First-principles data

## AgLa3 in Imm2
r2SCAN results
L* (CIELAB colour): 86
color coordinate a*: -2
CIE 1976 b* coordinate: 5
CIELAB chroma: 6

## AlAuCa in P-62m
r2SCAN results
L* (CIELAB colour): 79
color coordinate a*: -8
CIE 1976 b* coordinate: 0.00
CIELAB chroma: 8

## Ba3Pd2P2 in Immm
r2SCAN+rVV10 results
L* (CIELAB colour): 70
color coordinate a*: -3
CIE 1976 b* coordinate: 5
CIELAB chroma: 6

## ZnNb5 in Cmmm
r2SCAN results
L* (CIELAB colour): 83
color coordinate a*: 0.00
CIE 1976 b* coordinate: 6
CIELAB chroma: 6

## Sn4In2Zn2Ba3 in P-3m1
r2SCAN results
L* (CIELAB colour): 75
color coordinate a*: -1
CIE 1976 b* coordinate: 1
CIELAB chroma: 2

## AlInSc4N2 in P-6m2
r2SCAN results
L* (CIELAB colour): 75
color coordinate a*: -4
CIE 1976 b* coordinate: 4
CIELAB chroma: 5

## SnZn8Au6 in R-3
r2SCAN results
L* (CIELAB colour): 85
color coordinate a*: 2
CIE 1976 b* coordinate: -1
CIELAB chroma: 2

## EuGe in Cmcm
r2SCAN results
L* (CIELAB colour): 67
color coordinate a*: 0.00
CIE 1976 b* coordinate: -5
CIELAB chroma: 5

## Fe2Mn2Ti2GeSi in P-4m2
r2SCAN results
L* (CIELAB colour): 77
color coordinate a*: 1
CIE 1976 b* coordinate: 4
CIELAB chroma: 4

## Sr2NiAuAs2 in P-6m2
r2SCAN results
L* (CIELAB colour): 67
color coordinate a*: -5
CIE 1976 b* coordinate: 3
CIELAB chroma: 6

## Mo3TaZr2 in R-3m
r2SCAN results
L* (CIELAB colour): 84
color coordinate a*: -2
CIE 1976 b* coordinate: 2
CIELAB chroma: 3

## ZnCu2Mg6 in Immm
r2SCAN results
L* (CIELAB colour): 94
color coordinate a*: 0.00
CIE 1976 b* coordinate: 0.00
CIELAB chroma: 1

## NbNiAuAl in P4mm
r2SCAN results
L* (CIELAB colour): 76
color coordinate a*: -1
CIE 1976 b* coordinate: 5
CIELAB chroma: 5

## Fe4SmP12 in Im-3
r2SCAN results
L* (CIELAB colour): 74
color coordinate a*: 1
CIE 1976 b* coordinate: 1
CIELAB chroma: 2

## CuSiP2 in I-42d
r2SCAN results
L* (CIELAB colour): 46
color coordinate a*: 16
CIE 1976 b* coordinate: -21
CIELAB chroma: 26

## AgPdLa6 in I4/mmm
r2SCAN results
L* (CIELAB colour): 82
color coordinate a*: -1
CIE 1976 b* coordinate: 0.00
CIELAB chroma: 1